Calculated properties

| Crystal | Case | Method | e²qQ/h for ¹¹B [MHz] | Spin density integrated over the atom's Voronoi cell [electrons] |
|---|---|---|---|---|
| zinc blende BN | boron vacancy, charge -2, spin 1/2, about C3v symmetry, nucleus: B with 4 N at 1.56 Å, 3.83 Å from the atom with the most spin, mean of 3 alike | r2SCAN on HSE06 geometries | 0.07 | 0.004 |